Sc2GaAlN4 (space group Cm) by PBE -> volume 10.4 Å³/atom
monoclinic ZrSnSe4 (space group P2/m, no. 10), +3% biaxial strain in the (100) plane by PBE+D3(BJ) -> longest distance from Se to its first shell of neighbours 2.828 Å, strain normal to the (100) plane -2.769 %
CdHgSTe (space group P3m1) by PBE -> volume 31.6 Å³/atom
trigonal In6As5N (space group P31m, no. 157) by PET-OMat-S+D3(BJ) (machine-learned potential) -> formation energy -0.10 eV/atom
tetragonal RbMn2AsSe (space group I-4m2, no. 119) by MACE-MPA-0 (machine-learned potential) (remark: not the ground state; without LO-TO splitting) -> highest zone-center phonon frequency 243 cm-1
Mg2Zn2S3Se (space group Amm2), +2% biaxial strain in the (100) plane by PET-OMat-S+D3(BJ) (machine-learned potential) -> energy relative to the unstrained cell 6.225 meV/atom, mean in-plane stress, positive in tension 2.273 GPa
tetragonal YTaO4 (yttrium tantalate) (space group P-4m2, no. 115) by MS2 (remark: doubtful) -> mean electron effective mass 0.71 m_e
L10 TaIr by PBE -> density 19.21 g/cm³, mean distance to the nearest neighbour 2.813 Å, lattice constant a 2.887 Å, lattice constant c 3.870 Å, mean distance from the Ir site to its 14 nearest neighbours 2.985 Å
triclinic Ni2CrGa3O8 (space group P1, no. 1) by PBE+U -> lattice constant a 5.954 Å, lattice constant b 5.988 Å, lattice constant c 10.34 Å
Ga3AlO6 (space group Cm), at 4 GPa by optB88-vdW -> mean electron effective mass 0.27 m_e
ScRe6Sn6 (space group P6/mmm) by LDA -> density of states within about 0.4 eV of the Fermi level 0.892 states/eV per atom
cubic PtIrSi (space group F-43m, no. 216) by r2SCAN -> density of states within about 0.2 eV of the Fermi level 0.279 states/eV per atom, mean Fermi velocity 11.04 10⁵ m/s
ZrWHfC3 (space group P3m1) by r2SCAN -> density of states within about 0.2 eV of the Fermi level 0.227 states/eV per atom
orthorhombic GaAlPSb (space group Pmm2, no. 25) by GW (G0W0 from PBE) (remark: doubtful: the step to a band edge, which was taken from another method's bands, may not hold here) -> calculated band gap 0.93 eV
cubic NaBaNbBiO6 (space group F-43m, no. 216), at 4 GPa by PBEsol -> volume 14.2 Å³/atom
tetragonal EuSrVO4 (space group I4mm, no. 107), +2% uniaxial strain along [100] by PET-OMat-S (machine-learned potential) -> volume 13.7 Å³/atom